Calculated properties

Crystal  Symmetry  Case  Method  Result
Co2NbSn  Fm-3m  (111) surface, ending in Nb over Co and, on the other side, ending in Co over Sn  r2SCAN meta-GGA  mean surface energy 2.15 J/m²; mean tensile surface stress averaged over directions 1.6 N/m
(101) Pt5ZnP surface  P4/mmm  terminated by Pt over Pt and ZnP and, on the other side, terminated by Pt over Pt and Pt  r2SCAN meta-GGA  mean surface energy 1.87 J/m²; mean tensile surface stress averaged over directions 1.7 N/m
TmZn  Pm-3m  (100) surface, ending in Tm over Zn and, on the other side, ending in Zn over Tm  r2SCAN meta-GGA  mean surface energy 1.51 J/m²; mean tensile surface stress averaged over directions 1.1 N/m
(10-11) V2PdC surface  R-3m  terminated by Pd over V and, on the other side, terminated by V over C  r2SCAN meta-GGA  mean surface energy 2.43 J/m²; mean tensile surface stress averaged over directions 1.6 N/m
In2BiSb  I-42d  (101) surface, ending in In over Bi and, on the other side, ending in Bi over In  r2SCAN+rVV10  mean surface energy 0.69 J/m²; mean tensile surface stress averaged over directions 1.5 N/m
(110) YV2Al20 surface  Fd-3m  terminated by 4.5 Al (out of 5 Al) over 2 Al and, on the other side, terminated by 0.5 Al (out of 5 Al) over YVAl5, 5 Al and 2 Al  r2SCAN meta-GGA  mean surface energy 1.30 J/m²; mean tensile surface stress averaged over directions 1.4 N/m
(110) Sc6Ru7Al16 surface  Fm-3m  terminated by 2 Al over 2 Sc and, on the other side, terminated by Sc2Ru3Al8 over 2 Al  r2SCAN meta-GGA  mean surface energy 1.80 J/m²; mean tensile surface stress averaged over directions 1.4 N/m
cubic LaTiO3  Pm-3m  (310) surface, ending in 2 O over LaTiO and, on the other side, ending in LaTiO over 2 O  r2SCAN meta-GGA  mean surface energy 1.36 J/m²; mean tensile surface stress averaged over directions 2.0 N/m
(111) HfZr3Ga2 surface  Fmm2  terminated by Zr over Ga, Zr and Hf and, on the other side, terminated by Zr over Ga and Hf  r2SCAN meta-GGA  mean surface energy 1.84 J/m²; mean tensile surface stress averaged over directions 1.9 N/m
(111) LuNi2O4 surface  Fd-3m  terminated by a half layer of O over Lu and, on the other side, terminated by a half layer of O over O  r2SCAN meta-GGA  mean surface energy 1.57 J/m²; mean tensile surface stress averaged over directions 0.5 N/m
(001) ThCr2Si2-type PuCo2Si2 surface  -  terminated by Pu over Si and, on the other side, terminated by Si over 2 Co  r2SCAN meta-GGA  mean surface energy 1.82 J/m²; mean tensile surface stress averaged over directions -0.4 N/m
(010) Ti3Rh2Pt surface  Cmmm  terminated by TiRh over TiRh and, on the other side, terminated by TiPt over TiRh  r2SCAN meta-GGA  mean surface energy 2.25 J/m²; mean tensile surface stress averaged over directions 4.4 N/m
(100) EuHg surface  Pm-3m  terminated by Hg over Eu and, on the other side, terminated by Eu over Hg  r2SCAN meta-GGA  mean surface energy 0.86 J/m²; mean tensile surface stress averaged over directions 0.2 N/m
(010) Fe7Al12 surface  P-1  terminated by Al over FeAl and, on the other side, terminated by Al over Fe, Al, Al and Fe  r2SCAN meta-GGA  mean surface energy 1.80 J/m²; mean tensile surface stress averaged over directions 1.7 N/m
Mg7In  I4/mmm  (101) surface, ending in In over Mg and, on the other side, ending in Mg over Mg, Mg, Mg, Mg, Mg and Mg  r2SCAN meta-GGA  mean surface energy 0.85 J/m²; mean tensile surface stress averaged over directions 0.4 N/m
(001) La2RhAu surface  Amm2  terminated by La over Rh and, on the other side, terminated by La over Au  r2SCAN meta-GGA  mean surface energy 0.87 J/m²; mean tensile surface stress averaged over directions 1.9 N/m
L12 Mn3Ir  Pm-3m  (100) surface, ending in MnIr over 2 Mn and, on the other side, ending in 2 Mn over MnIr  r2SCAN meta-GGA  mean surface energy 2.23 J/m²; mean tensile surface stress averaged over directions 0.9 N/m
AgBO2 (silver metaborate)  Cc  (130) slab, terminated by O (out of AgO) over AgB and, on the other side, terminated by Ag (out of AgO) over O  r2SCAN meta-GGA  mean surface energy 0.55 J/m²; mean tensile surface stress averaged over directions 0.2 N/m
(010) orthorhombic CaVO3 surface  Pnma  terminated by O over V and, on the other side, terminated by CaO over O  r2SCAN meta-GGA  mean surface energy 1.26 J/m²; mean tensile surface stress averaged over directions 1.3 N/m
(010) SrPdSb2 surface  Cmcm  terminated by Sb over Sr  r2SCAN+rVV10  mean surface energy 0.85 J/m²; mean tensile surface stress averaged over directions 1.0 N/m
(111) AuBe5-type ZrCu5 surface  -  terminated by a half layer of Cu over Cu and Zr and, on the other side, terminated by a half layer of Cu over 3 Cu  r2SCAN meta-GGA  mean surface energy 1.81 J/m²; mean tensile surface stress averaged over directions 1.1 N/m
(001) HfTiCu2Sn4 surface  P4mm  terminated by Ti over Sn and, on the other side, terminated by 2 Sn over Hf  r2SCAN meta-GGA  mean surface energy 0.97 J/m²; mean tensile surface stress averaged over directions 0.6 N/m
(101) HfTaSn surface  I4/mmm  terminated by Hf over Ta and, on the other side, terminated by Sn over Ta  r2SCAN meta-GGA  mean surface energy 2.24 J/m²; mean tensile surface stress averaged over directions 1.8 N/m
(110) V4Co5Sb5 surface  I-4  terminated by a half layer of Sb over Co  r2SCAN meta-GGA  mean surface energy 1.74 J/m²; filled surface states above valence top 0.28 eV; empty surface states below conduction bottom 0.35 eV; mean tensile surface stress averaged over directions 1.5 N/m
(311) NiGaCr4Se8 surface  F-43m  terminated by Se (out of 3 Se) over Se, Ga and 2 Cr and, on the other side, terminated by Cr over 2 Se (out of 3 Se) and Cr  r2SCAN meta-GGA  mean surface energy 0.62 J/m²; mean tensile surface stress averaged over directions -0.1 N/m
(101) Cu2InAlS4 surface  I-4  terminated by Cu over S and Cu and, on the other side, terminated by S over Al  r2SCAN meta-GGA  mean surface energy 0.59 J/m²; mean tensile surface stress averaged over directions -0.1 N/m
(001) AgCuHgSiS4 surface  I-4  terminated by Ag (out of AgCu) over 2 S and, on the other side, terminated by Cu (out of AgCu) over 2 S  r2SCAN meta-GGA  mean surface energy 0.33 J/m²; mean tensile surface stress averaged over directions 0.1 N/m
(10-11) Sc3HfAl8 surface  R3m  terminated by Sc over 3 Al, Sc, Al and Hf and, on the other side, terminated by Al over Sc, 3 Al and Hf  r2SCAN meta-GGA  mean surface energy 1.52 J/m²; mean tensile surface stress averaged over directions 1.7 N/m
Rb2AgCl3  Pnma  (001) surface, ending in Rb over Cl and, on the other side, ending in Ag over Cl  r2SCAN+rVV10  mean surface energy 0.27 J/m²; filled surface states above valence top 0.23 eV; mean tensile surface stress averaged over directions 0.0 N/m
Sr2ScGeSe5  Cmc21  (001) surface, ending in Sr over Se and, on the other side, ending in Se over Sr, Se and Ge  r2SCAN+rVV10  mean surface energy 0.73 J/m²; mean tensile surface stress averaged over directions 0.3 N/m
(10-10) LaPt2B surface  P6222  terminated by a half layer of Pt over LaB and, on the other side, terminated by a half layer of Pt over Pt  r2SCAN meta-GGA  mean surface energy 1.39 J/m²; mean tensile surface stress averaged over directions 1.1 N/m
Ni19Ge12  C2  (001) surface, ending in NiGe3 over 3 Ni and, on the other side, ending in 3 Ni over Ni2Ge3, 3 Ni, Ni2Ge3, 3 Ni and Ni2Ge3  r2SCAN meta-GGA  mean surface energy 1.73 J/m²; mean tensile surface stress averaged over directions 0.8 N/m